Calculated properties

[PBEsol] ordered Ge0.5SiSn0.5C in P3m1, no. 156: electronic density of states near the Fermi level (within about 0.4 eV) = 0.115 states/eV per atom
[PBE] TiSi, (010) thin film, slab thickness of about 12 Å: electronic density of states near the Fermi level (within about 0.2 eV) = 0.691 states/eV per atom
[AM05] beta-Lu2Si2O7(110) slab, 5.3-Å-thick slab: electron affinity χ = 2.6 eV
[PBE] TaSn2S3Se3, neutral Sn vacancy (next to 2 S and 4 Se) in a sheet, 27-atom cell (remark: doubtful): work function φ = 6.0 eV
[PW91] Cu2WP2Cl2, Ta substituting for W in a sheet, 1 in 4: net spin magnetic moment per cell = 0.997 Bohr magnetons, highest spin magnetic moment among all atomic sites = 0.142 Bohr magnetons
[PBEsol] GaAlSe3(010) slab in Cm, no. 8, 7.6-Å-thick slab: surface energy = 0.3 J/m^2
[HSE06@PBE] Mo3S4Se2, Te substituting for S (site 4 of 4) in a sheet, substituted fraction x = 1/12 (remark: doubtful): electron affinity χ = 3.4 eV
[PBEsol] rutile (TiO2), (100)-oriented surface, 11.5-Å-thick slab: electron affinity χ = 5.5 eV [experiment: TiO2 (rutile, P42/mnm): electron affinity 4 eV (single crystal, derived from Au barrier height, assuming effective mass 9 m0, Au Schottky barrier)]
[SevenNet-0 (machine-learned potential)] LiF(110) slab, 15.6-Å-thick slab: surface energy = 0.7 J/m^2 [experiment: LiF (Fm-3m): surface energy 0.34 J/m² (experimental)]
[PBE+D3(BJ)] Mg5Cd2O7 in C2/m, neutral O vacancy (site 4 of 4), 42-atom cell, from the pure elements (remark: doubtful: it includes the strain energy of another functional's geometry): E_form = 4.1 eV
[PBEsol+D3] ordered In0.75Al0.25P(11-20) slab in P3m1, no. 156, 4.1-Å-thick slab (remark: doubtful: it includes the strain energy of another functional's geometry): surface energy = 0.7 J/m^2
[PBE] IrPt4 in I4/m, (001) surface, 7.9 Å film: surface energy = 2.0 J/m^2